Crystal, Space group, System, Functional, Remark, Result
bare (10-10) facet of hexagonal wurtzite ZnO, -, "S atom (in C2H5S; bonded to C, and to Zn of the surface; accepting an H bond from O) of reacted EtSH (split into C2H5S (on Zn) and H (on O)), areal coverage of 0.75 per square nanometer", r2SCAN on r2SCAN+rVV10 geometries, other products may be lower, "Bader charge of S (ground state) -0.51 e; Bader charge of S (with the core hole, counting its charge) -0.28 e; adsorbate's gain of Bader electrons with the core hole (which overstates the charge transfer) 0.36"
RhSi, Pnma, "S trapped at a vacancy of Rh, S next to 4 Si and 1 Rh", DFT-r2SCAN, -, Bader charge of S -1.27 e; Bader volume of S 17.8 Å³